interstitial H in a non-crystalline In-Ga-Zn mixed oxide (In:Ga:Zn = 2:1:3 by moles of metal), mean over samples, Fermi level at the conduction band minimum, against ½H2; DFT (r2SCAN) (remark: a learned potential made the glass; not checked against measurements); defect formation energy at the lowest-energy site, q = +1: -1.41 eV; energy of formation at the most favourable site (charge -1, only the hydride included at -1): 0.83 eV
amorphous oxide with a metal composition of In:Ga:Zn = 3:1:2, O atom (bonded to 2 In, 1 Ga and 2 Zn; to 2 In, 1 Ga and 1 Zn without the defect; 2.86 Å from the defect) at interstitial H (charge -1; as H on metal; nearest metals Ga at 1.6 Å, Zn at 2.1 Å, In at 3.1 Å, Zn at 3.2 Å and In at 3.3 Å); LAK on r2SCAN geometries (remark: such values missed their lab check; a learned potential made the glass; usually not the lowest form at this charge; includes a lasting rearrangement of the glass); ¹⁷O quadrupole coupling constant (C_Q): -3.57 MHz
ordered Hf$_{0.5}$Zr$_{0.5}$O$_{2}$ in Pc, no. 7, (V$_\text{Hf}$–H$_\text{i}$) defect complex, polar orthorhombic phase, Hf and Zr in alternate (001) planes, charge -3, C1 symmetry, local vibrational mode: the 2nd highest of 2, a bend or wag of H across its bond to O; DFT (r2SCAN); mode frequency (harmonic): 848 cm^-1; harmonic frequency ω with an O atom 0.97 Å away from the defect's H labeled as ¹⁸O instead of ¹⁶O: 843 cm^-1
gas-phase reaction MoO2Br2 + Si(OOH)(OSiH3)3 → MoO(OOSi(OSiH3)3)(OH)Br2, second reactant: a molecular model of a hydroperoxide; surface modeled: silica; transition-state theory with Eckart tunneling on ωB97M-V//ωB97X-D3(BJ) (remark: not checked against measurements; another of the model's groups binds in the highest saddle, which may lie too low); common logarithm of the limiting high-pressure reaction probability per collision at 100 °C: -16.0; common logarithm of the limiting high-pressure reaction probability per collision at 200 °C: -14.4; common logarithm of the limiting high-pressure reaction probability per collision at 300 °C: -13.3; common logarithm of the limiting high-pressure reaction probability per collision at 400 °C: -12.5